ordered ZrS1.75Se0.25 (P3m1, no. 156) by PET-MAD-S 1.6+D3(BJ) (machine-learned potential) -> Hill shear modulus 25.29 GPa, E_VRH 62.40 GPa, elastic tensor component C11 136.3 GPa, elastic tensor component C12 25.53 GPa, elastic tensor component C13 11.00 GPa, elastic tensor component C33 42.32 GPa